First-principles data

Crystal & Symmetry & Case & measured & Method & Remark & Result \\
\hline
Al3Zr & R-3m & - & Al3Zr (tetragonal, I4/mmm): Young's modulus = 196 GPa & DFT (PBEsol) & - & electronic density of states near the Fermi level (within about 0.4 eV) 0.420 states/eV per atom; Hill shear modulus 74.64 GPa; isotropic Young's modulus in the Voigt–Reuss–Hill (VRH) scheme 182.4 GPa; c11 208.7 GPa; c12 56.07 GPa; c13 60.29 GPa \\
CuGaZn & P4/nmm & - & - & r2SCAN meta-GGA & - & electronic density of states near the Fermi level (within about 0.2 eV) 0.306 states/eV per atom; intraband plasma frequency ωp (isotropic average) 8.746 eV; unscreened plasma energy in the basal plane 9.069 eV; ħω_p,c 8.063 eV; direction-averaged ρλ 8.104 10⁻¹⁶ Ω m²; ρλ perpendicular to the c-axis 7.606 10⁻¹⁶ Ω m² \\
AgCuLaY & P4mm & - & - & PET-MAD-S 1.6 (machine-learned potential) & - & c44 21.84 GPa; ν_VRH 0.342; vL (polycrystal) 3.497 km/s; polycrystalline transverse sound velocity 1.714 km/s; θD from elastic constants 199.4 K \\
Li2NaRbTe2 & P4mm & - & - & DFT-LDA & - & heat of formation -1.1 eV/atom \\
L10 FePt & P4/mmm & +3% uniaxial strain along [100], other dimensions held & - & HSE12s & - & softest optical mode frequency at q = 0 (negative if unstable) 149.7 cm-1 \\
Sc2Ag2C & R-3m & - & - & vdW-DF2 & doubtful: it includes the strain energy of another functional's geometry & heat of formation -0.4 eV/atom \\
BiInTe2 & R-3m & - & - & DFT (PBEsol) & - & heat of formation -0.2 eV/atom \\
AlTi5 & P-6m2 & P = 10 GPa & - & DFT (PBEsol) & - & electronic density of states near the Fermi level (within about 0.2 eV) 0.916 states/eV per atom \\
CdHgS4Zn2 & Cm & under uniaxial strain of +1.5% in the [010] direction, other dimensions fixed & - & sX-LDA & - & theoretical energy band gap 1.7 eV \\
Sb3O4I & P4/mmm & - & - & r²SCANh & - & theoretical energy band gap 1.5 eV \\
HRhTe2 & Pmn21 & - & - & HSE06+D3(BJ) & - & theoretical energy band gap 0.0 eV \\
Ag2CuGeS4 & I-4 & on the lattice of Ag2CuSiS4 & - & HSE12s & - & theoretical energy band gap 0.0 eV \\
AlIn2Mg & I-4m2 & biaxially strained by +1.5% in the (001) plane & - & HSE06 hybrid DFT & doubtful & strain energy Es 3.253 meV atom⁻¹ \\
Br6CsSb & R-3 & in the unit cell of CsSbCl6 & - & HISS & - & theoretical minimum direct band gap 2.742 eV \\
Al2CO & P-4m2 & biaxially strained by -2% in the (001) plane & - & PET-OMAD-S (machine-learned potential) & - & V/N 11 Å³ per atom \\
CuNa5O4 & C2/m & - & - & r²SCAN+D3(BJ) & doubtful & hole effective mass mh* harmonically averaged over directions 7.730 m0 \\